formula  symmetry  case  method  remark  result
triclinic In2Ga5As7  P1, #1  neutral arsenic on the gallium site (site 3 of 5), 28 atoms/cell  PBE  -  theoretical occupied-unoccupied gap 0.000 eV
trigonal BiSbTe2  P3m1, #156  neutral vacant antimony site (site 3 of 3), 36 atoms/cell  PBE+D3(BJ)  doubtful: the moment doesn't fit the electron count, so bands are partly filled on this k-mesh  theoretical occupied-unoccupied gap 0.000 eV
monoclinic SnPtS4  P2/m, #10  neutral interstitial sulfur, 24 atoms/cell  LDA  -  theoretical occupied-unoccupied gap 0.177 eV
rhombohedral ordered RuGe0.25Si0.75  R3, #146  neutral vacant ruthenium site (next to 1 Ge, 6 Ru and 6 Si), 32 atoms/cell  PBEsol  -  theoretical occupied-unoccupied gap 0.000 eV
SnAsSe3  -  indium at the tin position in a sheet, 1 out of 6  HSE06  doubtful: the step to a band edge, which was taken from another method's bands, may not hold here  theoretical occupied-unoccupied gap 0.000 eV
tetragonal FeGa3  P42/mnm, #136  manganese at the iron position, 12.5% Mn-doped  LDA  -  theoretical occupied-unoccupied gap 0.000 eV
trigonal In2CS  P3m1, #156  phosphorus at the carbon position, 1 out of 9  PBE+D3(BJ)  -  theoretical occupied-unoccupied gap 0.000 eV
monoclinic HgZn2SeTe2  Cm, #8  neutral selenium on the mercury site, +4.5% biaxial strain in the (10-10) plane of the ordered structure, 24-atom supercell  LDA  -  theoretical occupied-unoccupied gap 0.068 eV
Al5P4As  R3m  Ge substituting for Al (site 2 of 5), 20% Ge  revTPSS  -  theoretical occupied-unoccupied gap 0.000 eV
ilmenite-type MnSnO3  R-3  neutral O interstitial, 40-atom cell  vdW-DF-C09  -  theoretical occupied-unoccupied gap 0.000 eV
Cd3SeTe2  P3m1  As substituting for Te (site 3 of 4), 1 in 12  PBEsol  -  theoretical occupied-unoccupied gap 0.000 eV
Tl2Ga2Se3Te  P3m1  Hg substituting for Tl (next to 3 Se and 1 Tl), 1 in 8  HSE06  doubtful: the step to a band edge, which was taken from another method's bands, may not hold here  theoretical occupied-unoccupied gap 0.000 eV
monoclinic In5AlP2As4  Pm, #6  neutral aluminum on the indium site (site 3 of 5), 24 atoms/cell  PBE+D3(BJ)  -  theoretical occupied-unoccupied gap 0.040 eV
trigonal InAl5N6  P3m1, #156  oxygen at the nitrogen position (site 2 of 6), 16.7% O-doped  PBEsol  -  theoretical occupied-unoccupied gap 0.000 eV
monoclinic ordered InP0.4As0.2Sb0.4  Cm, #8  -  LAK  -  theoretical occupied-unoccupied gap 0.000 eV
trigonal Ga2AlN3  P3m1, #156  neutral interstitial nitrogen, 36 atoms/cell  HSE06@PBE  -  theoretical occupied-unoccupied gap 1.964 eV; total magnetic moment per cell 1 μ_B; largest on-site spin moment 0.223 μ_B
Zn6SeTe5  P3m1  Sb substituting for Te (site 4 of 5), 20% Sb  PBEsol  -  theoretical occupied-unoccupied gap 0.000 eV
monoclinic NbAs2  C2/m, #12  silicon at the arsenic position (6-fold site), 8.33% Si-doped  LDA  -  theoretical occupied-unoccupied gap 0.000 eV
hexagonal CdTe  -  neutral tellurium on the cadmium site, 36 atoms/cell  HSE06  -  theoretical occupied-unoccupied gap 1.339 eV
trigonal ordered In0.25Ga0.75Te  P3m1, #156  -  rev-vdW-DF2  -  theoretical occupied-unoccupied gap 0.122 eV
SnCSi  P3m1  -  r²SCAN  -  theoretical occupied-unoccupied gap 0.000 eV
HfTi2VO8  P2  La substituting for Hf, 1 in 4  B3LYP  -  theoretical occupied-unoccupied gap 0.964 eV; total magnetic moment per cell 3 μ_B; largest on-site spin moment 0.747 μ_B
orthorhombic ordered InP0.4As0.6  Imm2, #44  -  r2SCAN+rVV10  -  theoretical occupied-unoccupied gap 0.171 eV
trigonal ordered In0.75Ga0.25As0.5Sb0.5  P3m1, #156  -  PBE  -  theoretical occupied-unoccupied gap 0.000 eV